Simulation summary

crystal & space group & method & calculated Eg (direct) [eV] \\
\hline
cubic antiperovskite Ca3OPb & - & PBE0 & 1.040 \\
CGe2O6 & C222 & DFT (PBE) & 3.385 \\